First-principles data

When atomic Zn adsorbed on Ir(111) precovered with 15.5 Zn per nm² (1.03 nm² cell) is calculated with rev-vdW-DF2, the net Bader charge of the adsorbate is 0.05 e, the change in surface work function after adsorption is -0.27 eV and the ω_max of the adsorbate (harmonic) is 99 cm⁻¹. When CH3 adsorbed on α-quartz SiO2(0001) with 9.7 geminal silanols per nm² (coverage 0.70 per nm², intact) is calculated with r2SCAN+rVV10, the net Bader charge of the adsorbate is 0.01 e, the vacuum-level change caused by the adsorbate is -0.02 eV and the magnitude of the net Hirshfeld spin moment on the adsorbate is 0.94 Bohr magnetons. When additional I adatom on Ru(0001) already carrying 5.9 I atoms/nm² (1.02 nm² surface supercell) is calculated with rev-vdW-DF2, the net Bader charge of the adsorbate is -0.31 e, the change in surface work function after adsorption is 0.18 eV and the ω_max of the adsorbate (harmonic) is 114 cm⁻¹. When atomic N adsorbed on fluorinated monoclinic HfO2(-111), with 18.3 F per nm² (coverage 0.76 per nm²) is calculated with r2SCAN+rVV10 (remark: the surface is metastable, as it has a lower form; a bond of the surface opens), the net Bader charge of the adsorbate is -0.47 e, the vacuum-level change caused by the adsorbate is -0.60 eV and the magnitude of the net Hirshfeld spin moment on the adsorbate is 0.65 Bohr magnetons. We ran rev-vdW-DF2 on the CH2C/Mo(321) adsorption system and found that its net Bader charge of the adsorbate is -1.23 e, its ΔWF on adsorption, 1.11 nm² per adsorbate is -0.07 eV and its ω_max of the adsorbate (harmonic) is 2746 cm⁻¹. We ran rev-vdW-DF2 on BBB adsorbed on Rh(111) and found that its net Bader charge of the adsorbate is 0.40 e, its ΔWF on adsorption, 1.01 nm² per adsorbate is 0.06 eV and its ω_max of the adsorbate (harmonic) is 910 cm⁻¹. When BuOH adsorbed on bare monoclinic WO3(001) (molecular adsorption, coverage 0.92 nm⁻²) is calculated with r2SCAN+rVV10, the net Bader charge of the adsorbate is 0.08 e and the vacuum-level change caused by the adsorbate is -0.74 eV. When MeOH adsorbed on bare β-Ga2O3(010) (molecular adsorption, coverage 0.73 nm⁻²) is calculated with r2SCAN+rVV10 (remark: the surface is metastable, as it has a lower form), the net Bader charge of the adsorbate is 0.05 e and the vacuum-level change caused by the adsorbate is -0.56 eV. When BMe3 adsorbed on bare TiN(100) (molecular adsorption, coverage 0.86 nm⁻²) is calculated with r2SCAN+rVV10, the net Bader charge of the adsorbate is -0.09 e and the Φ(with adsorbate) − Φ(without adsorbate) is 0.15 eV. We ran r2SCAN+rVV10 on EtCOOH adsorbed on a free monolayer of MoS2 (molecular adsorption, coverage 0.72 nm⁻²) and found that its net Bader charge of the adsorbate is -0.01 e and its vacuum-level change caused by the adsorbate is -0.10 eV. We ran rev-vdW-DF2 on CH3CH2CH2/NiSi(010) (Ni/Si-terminated, axis convention b < a < c) and found that its net Bader charge of the adsorbate is -0.62 e, its ΔWF on adsorption, 1.16 nm² per adsorbate is -0.38 eV and its ω_max of the adsorbate (harmonic) is 3009 cm⁻¹. When cyclo[C(CCH3)CCHCHCH]* on Si-terminated CoSi2(111) is calculated with rev-vdW-DF2, the net Bader charge of the adsorbate is -1.74 e, the ΔWF on adsorption, 1.12 nm² per adsorbate is -0.59 eV and the ω_max of the adsorbate (harmonic) is 3140 cm⁻¹. We ran rev-vdW-DF2 on the CH3C(CH3)OH/Co(0001) adsorption system and found that its net Bader charge of the adsorbate is -0.22 e, its ΔWF on adsorption, 0.85 nm² per adsorbate is -0.83 eV and its ω_max of the adsorbate (harmonic) is 3526 cm⁻¹. We ran rev-vdW-DF2 on I/C54-TiSi2(111) (Si-terminated, 17.6 preadsorbed Si/nm²) (1.36 nm² surface supercell) (remark: the surface itself rearranges; the layer rearranges into a lower form than its reference; the layer has a lower arrangement that the search missed; the search may have missed a lower arrangement of the layer) and found that its net Bader charge of the adsorbate is -0.47 e, its change in surface work function after adsorption is 0.19 eV and its ω_max of the adsorbate (harmonic) is 136 cm⁻¹. We ran r2SCAN+rVV10 on SF4 adsorbed on Si(111)-(1×1)-H with monolayer H termination of the top Si atoms (molecular adsorption, coverage 0.87 nm⁻²) and found that its net Bader charge of the adsorbate is -0.04 e and its vacuum-level change caused by the adsorbate is 0.22 eV. We ran rev-vdW-DF2 on CH3CHC adsorbed on Si-terminated t-MoSi2(112) (remark: the surface itself rearranges) and found that its net Bader charge of the adsorbate is -1.53 e, its ΔWF on adsorption, 1.24 nm² per adsorbate is -0.36 eV and its ω_max of the adsorbate (harmonic) is 3008 cm⁻¹. When CHCHCHCHCC on β-Mo2N(001) with both Mo and N atoms in the terminating layer is calculated with rev-vdW-DF2, the net Bader charge of the adsorbate is -1.89 e, the ΔWF on adsorption, 1.08 nm² per adsorbate is -0.05 eV and the ω_max of the adsorbate (harmonic) is 3029 cm⁻¹. We ran r2SCAN+rVV10 on SiBr4 adsorbate on a clean TiO2(101) substrate (anatase phase) (molecular adsorption, coverage 0.86 nm⁻²) (remark: at best metastable, as a reacted form is lower in r2SCAN+rVV10) and found that its net Bader charge of the adsorbate is 0.25 e and its vacuum-level change caused by the adsorbate is 0.54 eV. When the CH3N(CH2)CH2CN(CH3)CH3/Ni(111) adsorption system is calculated with rev-vdW-DF2, the net Bader charge of the adsorbate is -0.40 e, the ΔWF on adsorption, 0.85 nm² per adsorbate is -1.85 eV and the ω_max of the adsorbate (harmonic) is 3013 cm⁻¹. We ran r2SCAN+rVV10 on clean beta-phase Si3N4(10-10) substrate after H2O adsorption (molecular adsorption, coverage 0.76 nm⁻²) and found that its net Bader charge of the adsorbate is 0.03 e and its vacuum-level change caused by the adsorbate is -1.13 eV. When EtOH adsorbed on Si0.5Ge0.5(100), with OH on each dimer's Si and H on its Ge, on alternate sides of the row (molecular adsorption, coverage 0.82 nm⁻²) is calculated with r2SCAN+rVV10 (remark: one random arrangement of the alloy), the net Bader charge of the adsorbate is 0.01 e and the vacuum-level change caused by the adsorbate is -0.14 eV. When CH3NH adsorbate on Al3Ti(110), Al-terminated is calculated with rev-vdW-DF2, the net Bader charge of the adsorbate is -0.91 e, the ΔWF on adsorption, 1.4 nm² per adsorbate is -0.36 eV and the ω_max of the adsorbate (harmonic) is 3318 cm⁻¹. When ClF3 adsorbed on bare α-Al2O3(0001) (coverage 0.73 per nm², intact) is calculated with r2SCAN+rVV10 (remark: at best metastable, as a reacted form is lower in r2SCAN+rVV10), the net Bader charge of the adsorbate is -0.09 e and the vacuum-level change caused by the adsorbate is -0.37 eV. When CH3CHCHC adsorbed on Si-terminated t-WSi2(112) is calculated with rev-vdW-DF2, the net Bader charge of the adsorbate is -2.19 e, the ΔWF on adsorption, 1.24 nm² per adsorbate is -0.34 eV and the ω_max of the adsorbate (harmonic) is 3008 cm⁻¹. When tricarbonyl(1,3-cyclohexadiene)ruthenium adsorbed on hydroxylated monoclinic ZrO2(-111), with 4.5 bridging OH per nm² (molecular adsorption, coverage 0.75 nm⁻²) is calculated with r2SCAN+rVV10, the net Bader charge of the adsorbate is -0.02 e and the vacuum-level change caused by the adsorbate is -0.38 eV. When CHC on the Co/Si-terminated (100) surface of CoSi is calculated with rev-vdW-DF2, the net Bader charge of the adsorbate is -0.98 e, the ΔWF on adsorption, 1.17 nm² per adsorbate is -0.11 eV and the ω_max of the adsorbate (harmonic) is 3197 cm⁻¹. We ran rev-vdW-DF2 on Al(CH3CH(CH2)CH3)(iPr-amd) adsorbed on Al/Co-terminated CoAl(110) (iPr-amd: N,N'-diisopropylacetamidinate) and found that its net Bader charge of the adsorbate is 0.39 e, its ΔWF on adsorption, 1.6 nm² per adsorbate is -1.10 eV and its ω_max of the adsorbate (harmonic) is 3040 cm⁻¹.